Formula  Symmetry  Case  Method  Remark  Surface energy per unit area [J/m^2]
HgAs2  P-3m1  (10-11) surface, 13.9 Å film  r2SCAN  doubtful: it includes the strain energy of another functional's geometry  0.29
rhombohedral Zn$_2$Cd$_3$S$_2$Te$_3$(11$\bar{2}$0)  R3m  6.4 Å thick film  r2SCAN  -  0.25
rhombohedral LaFe$_2$Si (lanthanum iron silicide)  R3m  (11$\bar{2}$0) face, 3.9 Å thick film  PBEsol  -  1.84
RhZn  Pm-3m  (110) surface, 18.9 Å film  PBEsol  -  2.01